compound; case; theory; remark; RA_doped − RA_clean [fΩ m²]; Sharvin-corrected specific resistance [fΩ m²]; electron reflection coefficient R (mean) [%]; specific Landauer conductance (per unit area) [×10¹⁵ S/m²]
Mg solute at the fcc Ir Σ3 (111)[1-10] STGB (coherent twin); replacing Ir, 1.3 solute atoms per nm²; LAK + Landauer transport; "the same calculation in r2SCAN missed its lab check on pure metals' clean boundaries; may not be converged"; 0.119; 0.219; 28.9; 1.322